| Crystal | System | Theory | Remark | E_des of both gaseous products [eV] |
|---|---|---|---|---|
| zinc-blende ZnS(110), with one H2S for each top Zn, a third of them split into SH and H | etch step *Zn + *SH + HCl(g) + H2O(g) → *Zn-Cl + H2O(g) + H2S(g) (HCl turning SH into H2S, with H2O as the proton's relay), 1.22 nm² cell | HSE06-D3(BJ)//r²SCAN+rVV10 | not checked against measurements; includes a rearrangement after desorption; the reference surface relaxed to a lower form | -0.02 |